Computed values

HfMoN (P4/nmm) | DFT-r2SCAN | E_form: -1.3 eV per atom
AuCeSb2 (No. 129) | r²SCAN+rVV10 | E_form: -0.8 eV per atom
AgNbRb2S4 (No. 70) | DFT-r2SCAN | E_form: -1.2 eV per atom
scheelite-type AsLaO4 | r²SCAN+rVV10 | E_form: -2.7 eV per atom [measured: AsLaO4 (P21/c): formation enthalpy -1556.9 kJ/mol, or -2.6894 eV/atom (298 K)]